UCo2P2 (I4/mmm, #139) | r2SCAN | largest local moment: 2.16 μB | magnetisation μ0M: 0.35 T | abs((N_↑ − N_↓)/(N_↑ + N_↓)) at EF: 18 % | energy advantage of parallel spin alignment over the best alternative arrangement: -28.4 meV per magnetic atom
SrNi2O2 (I41/amd) | r2SCAN | largest local moment: 0.89 μB | magnetisation μ0M: 0.32 T | abs((N_↑ − N_↓)/(N_↑ + N_↓)) at EF: 100 % | energy advantage of parallel spin alignment over the best alternative arrangement: 74 meV per magnetic atom
MnCrTcO6 (P4_2nm, #102) | r2SCAN+U | largest local moment: 2.64 μB | magnetisation μ0M: 0.00 T | energy advantage of parallel spin alignment over the best alternative arrangement: -44 meV per magnetic atom
Ra2FeO4 (C2/m, #12) | r2SCAN | largest local moment: 2.84 μB | magnetisation μ0M: 0.00 T | energy advantage of parallel spin alignment over the best alternative arrangement: -13 meV per magnetic atom
Mn3FeC2 (Pm, #6) | r2SCAN | largest local moment: 2.55 μB | magnetisation μ0M: 1.88 T | abs((N_↑ − N_↓)/(N_↑ + N_↓)) at EF: 23 % | energy advantage of parallel spin alignment over the best alternative arrangement: 43 meV per magnetic atom
Ni3Pt (I4/mmm, #139) | PBE | largest local moment: 0.74 μB | magnetisation μ0M: 0.58 T | abs((N_↑ − N_↓)/(N_↑ + N_↓)) at EF: 74 % | energy advantage of parallel spin alignment over the best alternative arrangement: 39 meV per magnetic atom [measured: Ni0.75Pt0.25 (alloy): saturation moment per atom = 0.44 μB]
Na3ScIr2O9 (P-3m1) | r2SCAN | largest local moment: 0.84 μB | magnetisation μ0M: 0.00 T
CsW2Cl7 (P4_2/mmc, #131) | r2SCAN+U+rVV10 | largest local moment: 1.91 μB | magnetisation μ0M: 0.00 T | energy advantage of parallel spin alignment over the best alternative arrangement: -73 meV per magnetic atom
NaCoPO4 (Aem2, #39) | PBE | largest local moment: 2.35 μB | magnetisation μ0M: 0.00 T | energy advantage of parallel spin alignment over the best alternative arrangement: -22 meV per magnetic atom
Gd4PdTe4 (R3m) | r2SCAN | largest local moment: 7.14 μB | magnetisation μ0M: 0.00 T | abs((N_↑ − N_↓)/(N_↑ + N_↓)) at EF: 24 % | energy advantage of parallel spin alignment over the best alternative arrangement: -39 meV per magnetic atom
MnWO4 (I4_1md, #109) | PBEsol | largest local moment: 3.55 μB | magnetisation μ0M: 0.00 T | energy advantage of parallel spin alignment over the best alternative arrangement: -95 meV per magnetic atom [measured: MnWO4 (P2/c): ordered moment = 4.42 μB (for Mn)]
NbVF6 (R-3) | r2SCAN+rVV10 | largest local moment: 2.10 μB | magnetisation μ0M: 0.44 T | energy advantage of parallel spin alignment over the best alternative arrangement: 7 meV per magnetic atom
NpMn2Ge2 (I4/mmm, #139) | PBE | largest local moment: 3.60 μB | magnetisation μ0M: 0.02 T | abs((N_↑ − N_↓)/(N_↑ + N_↓)) at EF: 66 % | energy advantage of parallel spin alignment over the best alternative arrangement: -82 meV per magnetic atom
LiCu3O4 (Cmmm, #65) | r2SCAN | largest local moment: 0.56 μB | magnetisation μ0M: 0.00 T | energy advantage of parallel spin alignment over the best alternative arrangement: -99 meV per magnetic atom
cubic perovskite PbMoO3 | r2SCAN | largest local moment: 0.84 μB | magnetisation μ0M: 0.00 T | abs((N_↑ − N_↓)/(N_↑ + N_↓)) at EF: 0.0 %
Ti6O11 (Imm2, #44) | r2SCAN+U | largest local moment: 0.60 μB | magnetisation μ0M: 0.00 T | energy advantage of parallel spin alignment over the best alternative arrangement: -32 meV per magnetic atom